compound  symmetry  case  method  remark  result
c-boron nitride  -  point defect Vac_N, net spin moment: 1 μB for charge 0, 0 μB for charge -1  r2SCAN + one-dimensional multiphonon theory with HSE06 coupling  a lower electronic state was found; from an extrapolated curve; other routes probably dominate; such values missed their lab check badly, and real capture can be far faster  direct multiphonon capture cross-section at 300 K (hole capture at charge -1) 1.5e-20 cm²
β-trisilicon tetranitride  -  B_Si–O_N pair, N site type: 3 × Si at mean 1.74 Å, spin polarization 1 μB at q = -1 and 0 μB at q = -2, metastable minimum used for q = -1  r2SCAN + one-dimensional multiphonon theory with HSE06 coupling  one charge is never the lowest (negative U); the pair isn't bound at some charges; such values missed their lab check badly, and real capture can be far faster  direct multiphonon capture cross-section at 300 K (electron capture at charge -1) 2.7e-17 cm²
monoclinic zirconium oxide  P2_1/c  point defect As_O, O site type: 3 × Zr at mean 2.09 Å, spin polarization 0 μB at q = +5 and 1 μB at q = +4, metastable minimum used for q = +4  DD-r2SCAN + one-dimensional multiphonon theory with HSE06 coupling  it has rearranged away from the named sites; one charge is never the lowest (negative U); from an extrapolated curve; other routes probably dominate; depends on where the coupling is taken; such values missed their lab check badly, and real capture can be far faster  direct multiphonon capture cross-section at 300 K (electron capture at charge +5) 1.6e-20 cm²
sapphire (aluminium oxide)  -  point defect Sc_Al, net spin moment: 1 μB for charge +1, 0 μB for charge 0  DD-r2SCAN + one-dimensional multiphonon theory with HSE06 coupling  from an extrapolated curve; such values missed their lab check badly, and real capture can be far faster  direct multiphonon capture cross-section at 300 K (hole capture at charge 0) 3.3e-15 cm²
monoclinic hafnium dioxide  -  Vac_Hf–H_i pair, μ_tot(q = -1) = 0 μB, μ_tot(q = -2) = 1 μB, q = -2 in a metastable atomic configuration  HISS + one-dimensional multiphonon theory with HSE06 coupling  a lower electronic state was found; one charge is never the lowest (negative U); one vibration describes it poorly; the host also self-traps holes; other routes probably dominate; such values missed their lab check badly, and real capture can be far faster  direct multiphonon capture cross-section at 300 K (hole capture at charge -2) 7.5e-23 cm²
wurtzite ZnO  P63mc  N on O's site next to interstitial H, net spin 1 μB at charge +1 and 0 μB at charge 0, in a metastable form at charge 0  HISS + one-dimensional multiphonon theory with HSE06 coupling  the carrier changes its orbital on the way; one vibration describes it poorly; other routes probably dominate; such values missed their lab check badly, and real capture can be far faster  direct multiphonon capture cross-section at 300 K (electron capture at charge +1) 1e-23 cm²
cassiterite (stannic oxide)  -  point defect Sc_Sn, net spin moment: 2 μB for charge +1, 1 μB for charge 0  HSE06 + one-dimensional multiphonon theory  the carrier changes its orbital on the way; from an extrapolated curve; other routes probably dominate; such values missed their lab check badly, and real capture can be far faster  direct multiphonon capture cross-section at 300 K (electron capture at charge +1) 1.2e-22 cm²; direct multiphonon capture cross-section at 150 K (electron capture at charge +1) 1.8e-23 cm²; direct multiphonon capture cross-section at 450 K (electron capture at charge +1) 5.1e-22 cm²; direct multiphonon capture coefficient at 300 K (electron capture at charge +1) 2.9e-15 cm³/s; activation energy of the capture cross-section near 300 K (electron capture at charge +1) 0.09 eV
3C-carborundum  -  point defect Zn_Si, net spin moment: 2 μB for charge 0, 1 μB for charge -1  r2SCAN + one-dimensional multiphonon theory with HSE06 coupling  the carrier changes its orbital on the way; from an extrapolated curve; other routes probably dominate; such values missed their lab check badly, and real capture can be far faster  direct multiphonon capture cross-section at 300 K (hole capture at charge -1) 1.5e-15 cm²